Calculated properties

HSE06 hybrid DFT predicts that V substituting for Nb in LiNbO2 (P63/mmc) (1 in 8) (remark: doubtful: it includes the strain energy of another functional's geometry) has a ΔE_sub of 0.29 eV.

DFT (PBEsol) gives a substitutional Cd impurity at the Ga site (Cd_Ga) in Cu₉Ga₂Sc (C2/m, monoclinic) (1 of 6 replaced) a ΔE_sub of 0.10 eV.

N12 gives a substitutional Ru impurity at the Pt site (Ru_Pt) in Cu3Au-type Cu₃Pt (1 of 8 replaced) a ΔE_sub of 2.06 eV.

HSE06+D3(BJ) gives a substitutional In impurity at the Sn site (In_Sn) (site 2 of 4) in S₆Se₄Sn₄Ta (P3m1, trigonal) (1 of 12 replaced) a ΔE_sub of 0.88 eV.